Ag-doped Σ7(111) twist grain boundary in fcc Cu, 1.16 nm² per solute atom by DFT (r2SCAN) (remark: this method missed its lab check) => impurity segregation energy from substitutional solution in bulk copper, energetically most favourable site (negative if bound) -0.18 eV